Crystal  Space group  System  Theory  Remark  Result
calcium titanium manganese oxide Ca<sub>2</sub>TiMnO<sub>6</sub>  #225  -  SevenNet-l3i5 (machine-learned potential)  not the ground state  arithmetic mean of the Voigt and Reuss shear moduli 90.04 GPa; Hill Young's modulus E<sub>H</sub> 229.5 GPa; c<sub>11</sub> 294.9 GPa; c<sub>12</sub> 107.2 GPa; c<sub>44</sub> 87.58 GPa; Poisson's ratio (Hill) 0.275
ordered NiPdSi<sub>1.5</sub>Ge<sub>0.5</sub>  #6  -  PET-OMat-S (machine-learned potential)  without LO-TO splitting  highest Γ-point phonon frequency 404 cm-1
HfSSe  -  sheet, +1% biaxial strain in its plane  GGA-PBEsol  -  ionization energy 5.78 eV
alpha-YC<sub>2</sub>  -  -  MACE-MPA-0 (machine-learned potential)  -  minimum optical phonon frequency ω<sub>min</sub> at the Γ point (imaginary modes negative) 282.7 cm-1